First-principles data

KSbN2O8 (space group R-3, rhombohedral), (0001) in-plane biaxial strain of +3%, no out-of-plane cell relaxation; PBE+D3(BJ); computed minimum direct band gap: 2.025 eV
Ge2Y2Te5 (space group P-3m1); HSE06; computed minimum direct band gap: 1.291 eV
Mg3SeTe2 (space group Imm2, orthorhombic), (010) in-plane biaxial strain of +2.25%, no out-of-plane cell relaxation; HSE06@PBE; computed minimum direct band gap: 2.844 eV
10H-silicon carbide (space group P3m1, trigonal), uniaxial [0001] strain of +2%, laterally clamped; rev-vdW-DF2; computed minimum direct band gap: 3.180 eV; vs measured: unstrained SiC (cubic, F-43m): smallest direct gap 6.0 eV (300 K)